DFT results

ramsdellite manganese dioxide (100), 18.1 Å thick film by MACE-MPA-0 (machine-learned potential) (remark: not the ground state) -> specific surface energy 0.86 J/m²
CdZnSSe (11-20) in P3m1, no. 156, 8.2 Å thick film by Stillinger-Weber (force field) -> specific surface energy 0.86 J/m²
MoGeSi (100) in Cmmm, no. 65, 9.3 Å thick film by RPBE (remark: doubtful: it includes the strain energy of another functional's geometry) -> specific surface energy 1.68 J/m²
Co2Cu (11-20) in P-3m1, no. 164, 4.9 Å thick film by MEAM (force field) -> specific surface energy 1.85 J/m²
RuCoAl (100) in I4mm, no. 107, 5.7 Å thick film by PBEsol -> specific surface energy 2.67 J/m²
Hg2Zn3S5 (11-20) in R3m, no. 160, 3.9 Å thick film by rev-vdW-DF2 (remark: doubtful: it includes the strain energy of another functional's geometry) -> specific surface energy 0.35 J/m²
PdZnAl4 (11-20) in R-3m, no. 166, 8.3 Å thick film by PET-MAD-S 1.6 (machine-learned potential) -> specific surface energy 1.35 J/m²
hafnium germanate (HfGeO4) in I4_1/a, no. 88, (001) surface, 10.4 Å thick film by PBE (remark: doubtful: it includes the strain energy of another functional's geometry) -> specific surface energy 0.85 J/m²